Calculated properties

orthorhombic Bi2OSe2 in #72; r2SCAN meta-GGA; average volume per atom: 24.2 Å^3/atom
orthorhombic RuNiCoTa in #47; r2SCAN meta-GGA; second-order elastic constant C11: 314 GPa; second-order elastic constant C12: 222 GPa; second-order elastic constant C13: 156 GPa; second-order elastic constant C22: 376 GPa; second-order elastic constant C23: 192 GPa; second-order elastic constant C33: 335 GPa